With DFT-HSE06, we obtain for Sc on Ga's site next to a vacancy of Ga in wurtzite GaN (space group P63mc) (charge -1, spin 1, about Cs symmetry, nucleus: Ga with 4 N at 1.88 to 1.97 Å, 3.85 Å from the atom with the most spin) (remark: the isotropic part lacks core polarization) a ⁶⁹Ga principal hyperfine coupling constant (smallest in magnitude) of -4.17 MHz, a middle principal value of A(⁶⁹Ga) by magnitude of -4.68 MHz and a largest-magnitude principal value of the ⁶⁹Ga hyperfine tensor of -4.87 MHz. With DFT-HSE06, we obtain for interstitial Ta in zinc-blende GaAs (space group F-43m) (charge +2, spin 3/2, about Td symmetry, nucleus: Ga with 4 As at 2.44 to 2.47 Å, 6.22 Å from the atom with the most spin, mean of 12 alike) (remark: the isotropic part lacks core polarization) a ⁶⁹Ga principal hyperfine coupling constant (smallest in magnitude) of 2.40 MHz, a middle principal value of A(⁶⁹Ga) by magnitude of 2.52 MHz and a largest-magnitude principal value of the ⁶⁹Ga hyperfine tensor of 2.85 MHz. With DFT-HSE06, we obtain for the Ca-Zr pair (Ca_Ga–Zr_Ga) in beta-Ga₂O₃ (space group C2/m, #12) (charge +1, spin 1/2, on the Ga site with 6 O at a mean 2.00 Å and the Ga site with 6 O at a mean 2.00 Å, about C1 symmetry, nucleus: Ga with 6 O at 1.94 to 2.08 Å, 4.35 Å from the atom with the most spin) (remark: the isotropic part lacks core polarization) a ⁶⁹Ga principal hyperfine coupling constant (smallest in magnitude) of -7.90 MHz, a middle principal value of A(⁶⁹Ga) by magnitude of -10.1 MHz and a largest-magnitude principal value of the ⁶⁹Ga hyperfine tensor of -10.4 MHz.